Computed values

[HSE] diamond cubic Si (Fd-3m), Pt on Si's site next to interstitial F, charge 0, spin 1/2, about Cs symmetry, nucleus: Si with 3 Si at 2.34 to 2.36 Å and 1 Pt at 2.35 Å, 2.35 Å from the atom with the most spin, mean of 2 alike (remark: sensitive to the k-mesh; rough, as it's sensitive to the k-mesh; the isotropic part lacks core polarization): isotropic part of the ²⁹Si hyperfine tensor = -93.2 MHz, anisotropic ²⁹Si hyperfine constant b (A∥ = a + 2b) = -17.4 MHz
[DD-PBE0 on HSE06 geometries] beta-Si3N4, Si self-interstitial (Si_i), charge +3, spin 1/2, about Cs symmetry, nucleus: Si with 3 N at 1.74 to 1.93 Å and 1 Si at 2.46 Å, part of the defect and with the most spin (remark: the isotropic part lacks core polarization): isotropic part of the ²⁹Si hyperfine tensor = -1379 MHz, anisotropic ²⁹Si hyperfine constant b (A∥ = a + 2b) = -49.3 MHz
[PBEsol on HSE06 geometries] 4H-SiC (P6_3mc), C self-interstitial next to an interstitial O atom (C_i–O_i), 4H polytype, charge +1, spin 1/2, about Cs symmetry, nucleus: Si with 3 C at 1.72 to 1.79 Å and 1 O at 1.74 Å, 1.72 Å from the atom with the most spin (remark: the isotropic part lacks core polarization): isotropic part of the ²⁹Si hyperfine tensor = 24.1 MHz, anisotropic ²⁹Si hyperfine constant b (A∥ = a + 2b) = 0.81 MHz
[DD-PBE0 on HSE06 geometries] sinoite (Si2N2O), F at the O position next to the N vacancy (F_O–V_N), charge -1, spin 1/2, about C1 symmetry, nucleus: Si with 1 O at 1.66 Å, 2 N at 1.78 to 1.81 Å and 1 Si at 2.52 Å, 3.01 Å from the atom with the most spin (remark: the isotropic part lacks core polarization): isotropic part of the ²⁹Si hyperfine tensor = 35.3 MHz, anisotropic ²⁹Si hyperfine constant b (A∥ = a + 2b) = -9.50 MHz
[r2SCAN on HSE06 geometries] alpha-quartz SiO2 (P3_221), O self-interstitial (O_i), charge +1, spin 1/2, about C1 symmetry, nucleus: Si with 4 O at 1.60 to 1.64 Å, 3.92 Å from the atom with the most spin (remark: the isotropic part lacks core polarization): isotropic part of the ²⁹Si hyperfine tensor = 0.90 MHz, anisotropic ²⁹Si hyperfine constant b (A∥ = a + 2b) = -0.28 MHz